ωB97M-V//ωB97X-D3(BJ) gives the gas-phase dissociative electron attachment e⁻ + Te(NEtMe)2 → Te(NEtMe) + NEtMe⁻ (remark: not checked against measurements) a thermodynamic energy threshold E_thr at 0 K of 1.14 eV.

r2SCAN+rVV10 gives a short-circuited Mo(110)/Hf0.5Zr0.5O2(001)/Mo(110) capacitor with a polar Pca2_1 film (8 cation planes thick, ordered alloy, bcc Mo strained to the oxide's in-plane lattice, abrupt single-domain model, P relative to fluorite (cubic), polarization up, one extra H atom between cation planes 3 and 4 from the bottom, 79 Å² per H, neutral, plane index counted from the interface the polarization points away from) (remark: not checked against measurements) an out-of-plane polar offset Δz(cation–anion) at cation plane 2 of 0.21 Å, an out-of-plane polar offset Δz(cation–anion) at cation plane 3 of 0.26 Å, an out-of-plane polar offset Δz(cation–anion) at cation plane 4 of 0.31 Å, an out-of-plane polar offset Δz(cation–anion) at cation plane 5 of 0.31 Å, an out-of-plane polar offset Δz(cation–anion) at cation plane 6 of 0.32 Å and an out-of-plane polar offset Δz(cation–anion) at cation plane 7 of 0.31 Å.